Computed values

According to mBEEF, a neutral Ca vacancy (site 1 of 2) in Ca3Mg4La [P4/mmm] (32-atom cell, from the pure elements) (remark: doubtful: it includes the strain energy of another functional's geometry) has a formation energy E_f of 1.28 eV. At the PBEsol+DMFT level, a Ta-on-Ti substitution (3-fold site) in WTiC2 [P31m] (1 in 9) shows a maximum PM-phase persistent d-shell moment of 0.167 μB and a largest instantaneous d-shell magnetic moment of 1.529 μB. According to DFT-r2SCAN, CdBe2Se2S [Cc] has an average electron effective mass of 0.26 m_e. At the RPA@r2SCAN level, NaAl2TaO6 [R-3] (remark: doubtful: it includes the strain energy of another functional's geometry) shows a formation enthalpy of -2.95 eV atom⁻¹. At the DFT-PBEsol level, Rb2TlP [Amm2] shows a mean atomic volume of 36.9 A^3/atom. At the optB88-vdW level, a neutral B vacancy (site 1 of 3) in Al2B5N7 [Cm] (42-atom cell) shows a total magnetization of the cell of 1 μB and a largest atomic spin magnetic moment of 0.430 μB. According to DFT (LDA), In3GaPSb3 [R3m] has an average DOS within approximately ±0.4 eV of the Fermi level of 0.073 states/eV per atom. According to DFT-HSE06, the (11-20) Ba4Rh2AuZn surface [P-6m2] (9.0 Å film) has a work function Φ of 2.51 eV. At the TM level, VSnS4 [Imma] (remark: doubtful: it includes the strain energy of another functional's geometry) shows a formation enthalpy of -0.68 eV atom⁻¹. According to DFT (LDA), a neutral Mg vacancy in MgHgZn2Te4 [P3m1] (32-atom cell) has a theoretical largest spacing between adjacent energy levels near the Fermi level of 0.758 eV and a theoretical gap between the highest occupied and lowest unoccupied levels of 0.000 eV. According to HISS, W4MoO12 [I4/mmm] has an average DOS within approximately ±0.4 eV of the Fermi level of 0.180 states/eV per atom, a spin polarization around the Fermi energy of 57.22 % and a largest atomic spin magnetic moment of 0.944 μB. At the DFT-HSE06 level, Ge substituting for Al (site 1 of 2) in Ga3Al2BAs6 [P3m1] (1 in 6) (remark: doubtful) shows a total magnetization of the cell of 0.500 μB and a largest atomic spin magnetic moment of 0.065 μB. According to r2SCAN+rVV10, the (100) surface of BaMnCoP2 [I-4m2] (3.8 Å film) has a total magnetic moment per atom of 1.05 μ_B/atom. According to DFT-r2SCAN, a Fe-on-Co substitution (site 2 of 2) in Co6Hf2ZrSi6 [C2/m] (1 in 12) has an a of 14.19 Å, a b-axis lattice constant of 5.257 Å, a c-axis lattice parameter of 5.440 Å, an average nearest-neighbor distance at the 4-coordinate dopant site of 2.210 Å and a ΔV_atom/V_atom of 0.188 %. According to DFT-r2SCAN, a Bi-on-Se substitution in ZnGa2Se4 (zinc gallium selenide) [P-42m] (1 in 16) has a total magnetization of the cell of 1 μB and a largest atomic spin magnetic moment of 0.283 μB. At the DFT-PBEsol level, La4B2O5 [C2/m] shows a ρ_calc of 7.037 g/cm^3, an average nearest-neighbor distance of 1.934 Å, an a of 12.12 Å, a b-axis lattice constant of 3.731 Å, a c-axis lattice parameter of 8.963 Å and an angle between the a and c axes of the conventional cell of 130.1 deg. According to BEEF-vdW, Mn substituting for Fe in Cr7Fe [R-3m] (1 in 4) has an average DOS within approximately ±0.4 eV of the Fermi level of 0.968 states/eV per atom, a spin polarization around the Fermi energy of 11.87 %, a total magnetization of the cell of 5.782 μB and a largest atomic spin magnetic moment of 1.651 μB. According to PET-MAD-S 1.6 (machine-learned potential), Rb2WF4Cl2 [C2/m] has a mean atomic volume of 21.3 A^3/atom. According to r2SCAN+D3(BJ), a sheet of Sn2S3Se [Cm] (2 layers) (remark: doubtful) has an ionization energy of 6.76 eV. At the DFT-PBEsol level, ScSbO4 [P2_1/c] shows an average electron effective mass of 0.45 m_e. According to PET-MAD-S 1.6 (machine-learned potential), CaMg5Se6 [P31m] has a mean atomic volume of 27.6 A^3/atom. According to GFN1-xTB (tight binding), ZrSe [I4_1md] has a mean atomic volume of 22.1 A^3/atom. At the DFT-PBEsol level, the (010) InAlBSb3 surface [Cm] (4.2 Å film) shows a surface energy of 0.47 J m⁻². According to DFT-PBEsol, the (110) surface of SnSi3C2Ge2 [Fmm2] (12.3 Å film) has a surface energy of 0.96 J m⁻².